Calculated properties

At the PBEsol level, SiSe₂ [I4̄2d] shows a computed band gap of 2.26 eV. Experimentally, SiSe2 (phase not stated) has a band gap of 2.4 eV.

At the MACE-MPA-0 (machine-learned potential) level, LaPdCuGa [R3m] (remark: without LO-TO splitting) shows a maximum zone-center phonon frequency (no LO-TO splitting) of 188 cm-1.

According to BEEF-vdW, V₂Pd₃ [I4/mmm] has a density of states N(E) averaged over approximately EF ± 0.2 eV of 1.108 states/eV per atom, a VRH shear modulus G of 74.83 GPa, a Young's modulus (Voigt–Reuss–Hill average) of 195.9 GPa, an elastic tensor component C11 of 318.5 GPa, an elastic tensor component C12 of 63.23 GPa and an elastic tensor component C13 of 130.3 GPa.

At the PBEsol level, InGa [P4/mmm] (lattice fixed to that of InSn) (remark: doubtful) shows a mean Fermi velocity ⟨vF⟩ of 12.06 10⁵ m/s.